DFT results

1. Ca2CuP2O8 [C2/m]: r2SCAN+U formation energy from the elements -2.75 eV atom⁻¹
2. Ti3VC2Sb2 [P3m1]: r²SCAN formation energy from the elements -0.68 eV atom⁻¹
3. Pt3Te2 [Cmcm]: r²SCAN formation energy from the elements -0.07 eV atom⁻¹
4. WCaSr2O6 [P2_1/c]: r2SCAN+rVV10 formation energy from the elements -3.11 eV atom⁻¹
5. In7GaAs8 [F-43m]: r2SCAN+rVV10 formation energy from the elements -0.36 eV atom⁻¹
6. In2Zn3Sr3 [Cmcm]: r²SCAN formation energy from the elements -0.38 eV atom⁻¹
7. InMg2AgS4 [Cm]: r2SCAN+rVV10 formation energy from the elements -1.07 eV atom⁻¹
8. TiDySbO6 [P312]: r2SCAN+rVV10 formation energy from the elements -2.91 eV atom⁻¹
9. W2BaO6 [C2/m]: HSE06 formation energy from the elements -2.37 eV atom⁻¹
10. Y5CuPb3 [P63/mcm]: r²SCAN formation energy from the elements -0.65 eV atom⁻¹
11. Al2V3C [P4_132]: r²SCAN formation energy from the elements -0.47 eV atom⁻¹
12. Y3CuSiS7 [P63]: HSE06+D3 formation energy from the elements -1.83 eV atom⁻¹